- ordered AgIn0.5Ga0.5O2 (P2/m, No. 10), neutral In_Ga defect, 32-atom cell: DFT (PBEsol) (remark: doubtful) calculated maximum gap around the Fermi energy 0.361 eV, calculated gap between the highest occupied and lowest unoccupied levels 0.361 eV
- RuCuAl4 (I422, No. 97), (1 0 0) slab, 8.9 Å film: DFT (PBE) (remark: doubtful: it includes the strain energy of another functional's geometry) surface energy γ 1.6 J m-2
- Ba4F4BrClI2 (I4mm, No. 107): SevenNet-l3i5 (machine-learned potential) V/N 29 Å³ per atom
- InGaNAs (P3m1, No. 156), (11-20) slab, 7.1 Å film: DFT-LDA nearest-neighbor distance averaged over all atoms 2.131 Å, film thickness t from the outermost nuclear positions 6.716 Å, min. internuclear distance 1.885 Å